First-principles data

At the r2SCAN on HSE06 geometries level, Be on Si's site next to Ti on Si's site in 4H-SiC (P63mc) (4H polytype, charge 0, spin 1, on the hexagonal site of Si and the quasi-cubic site of Si, about Cs symmetry) shows a net spin on all the Be atoms of 0.10 electrons, a net spin on all the C atoms of 1.75 electrons, a net spin on all the Si atoms of 0.06 electrons and a net spin on all the Ti atoms of 0.10 electrons.